Compound, Space group, experimental value, Functional, Result
RbPb2SbTe, R3m, -, r²SCAN+rVV10, ρ_calc 6.66 g/cm³; energy relative to competing phases 17 meV/atom; E_coh per atom 2.93 eV atom⁻¹
antiperovskite MgNi3C, -, -, DFT-r2SCAN, ρ_calc 6.51 g/cm³; energy relative to competing phases 53 meV/atom; E_coh per atom 4.77 eV atom⁻¹; density of states at the Fermi level 0.96 per eV per atom
Zr2BBr2, R-3m, -, r²SCAN+rVV10, ρ_calc 5.57 g/cm³; energy relative to competing phases -84 meV/atom; E_coh per atom 5.60 eV atom⁻¹; density of states at the Fermi level 0.24 per eV per atom
cubic CaPt4Ge12 (calcium platinum germanide), "Im-3, No. 204", -, DFT-r2SCAN, ρ_calc 8.66 g/cm³; energy relative to competing phases 45 meV/atom; E_coh per atom 4.52 eV atom⁻¹; density of states at the Fermi level 0.47 per eV per atom
rhombohedral GeAs2Te4, "R-3m, No. 166", "density 6.26 g/cm³ (trigonal, X-ray density)", r²SCAN+D4, ρ_calc 6.29 g/cm³; energy relative to competing phases 32 meV/atom
rhombohedral Ga2Se3 (gallium selenide), "R3m, No. 160", Ga2Se3 (phase not stated): cohesive energy 3.37 eV per atom (heats of formation), r²SCAN+rVV10, ρ_calc 5.35 g/cm³; energy relative to competing phases 75 meV/atom; E_coh per atom 3.44 eV atom⁻¹
rhombohedral HgIn3 intermetallic, "R-3m, No. 166", -, DFT-r2SCAN, ρ_calc 8.63 g/cm³; E_coh per atom 1.93 eV atom⁻¹; density of states at the Fermi level 0.39 per eV per atom
Hf3Ir3GeSi2, P-62m, -, DFT-r2SCAN, ρ_calc 14.37 g/cm³; energy relative to competing phases 34 meV/atom; E_coh per atom 7.00 eV atom⁻¹; density of states at the Fermi level 0.42 per eV per atom
orthorhombic Cu2ZnSiTe4, "Pmn21, No. 31", "Cu2ZnSiTe4 (stannite, I-42m): density 5.77 g/cm³ (300 K, X-ray)", DFT-r2SCAN, ρ_calc 5.71 g/cm³; energy relative to competing phases 11 meV/atom; E_coh per atom 3.10 eV atom⁻¹
elpasolite Cs2NaLaBr6, -, Cs2NaLaBr6 (phase not stated): density 3.9 g/cm³ (Ce-doped), DFT-PBEsol, ρ_calc 3.99 g/cm³
cubic LiAlSi (lithium aluminum silicide), "F-43m, No. 216", -, DFT-r2SCAN, ρ_calc 1.99 g/cm³; energy relative to competing phases -102 meV/atom; E_coh per atom 3.53 eV atom⁻¹
hexagonal NaScI3 (sodium scandium iodide), "P-6c2, No. 188", -, r²SCAN+rVV10, ρ_calc 4.43 g/cm³; energy relative to competing phases 63 meV/atom; E_coh per atom 3.24 eV atom⁻¹; density of states at the Fermi level 0.44 per eV per atom